Calculated properties

Formula	Symmetry	Theory	Formation enthalpy [eV per atom]	measured
BaO8Rb2W2	No. 166	r2SCAN meta-GGA	-2.6	-
AlGeLaO6Sr	No. 131	r2SCAN meta-GGA	-3.1	-
CuO3ScSeSr2	No. 129	r2SCAN meta-GGA	-2.7	-
K2OPbTe	No. 2	r2SCAN meta-GGA	-1.2	-
BeCa15O20Zn4	No. 1	r2SCANh	-2.8	-
yttrium metaborate	No. 5	r2SCAN meta-GGA	-2.9	-
Br2Ge2I2PdTe2	No. 164	rev-vdW-DF2	-0.4	-
lithium permanganate	No. 63	r2SCAN+rVV10	-1.5	-
CoNa2O6Te	No. 146	r2SCAN+U	-1.4	-
F6SnSr	No. 148	r2SCAN meta-GGA	-3.3	-
ZnBeSc(PO4)F4	I-4m2	r2SCAN meta-GGA	-3.1	-
Ga2Hf2Ru5	No. 63	r2SCAN meta-GGA	-0.5	-
thallium tungstate	No. 164	r2SCAN+rVV10	-1.7	Tl2WO4 (phase not stated): formation enthalpy = -1159 kJ/mol (298 K)
CoP2Ru	No. 26	r2SCAN meta-GGA	-0.6	-
MnN2Ti	No. 33	HSE06 hybrid DFT	-1.2	-
AsZr3	No. 129	r2SCAN meta-GGA	-0.5	-